Computed values

Calculations on AuBiH$_4$ (space group Cmmm) with PBE+D3(BJ) yield a DOS within ~0.2 eV of E$_F$ of 0.218 states/eV per atom.